A surface Zr atom (bonded to 6 O, and to C of the adsorbate; 1.6 Å below the adsorbate-free surface's top heavy atom) beside intact adsorbed hexafluorobutadiene on hydroxylated monoclinic ZrO2 (-111) facet with 4.5 μ-OH groups per nm² (adsorbed at an areal density of 0.75/nm²) was studied in r²SCAN ΔSCF on r²SCAN+rVV10 geometries (remark: its lab check passed, but had no case like this; less sure for a transition metal in a compound), where its Zr 3d5/2 CLS relative to the substrate component equals -0.46 eV, its initial-state contribution to the Zr 3d5/2 core-level shift relative to the substrate peak equals -0.49 eV and its Zr 3d5/2 final-state shift vs. the substrate line equals 0.03 eV.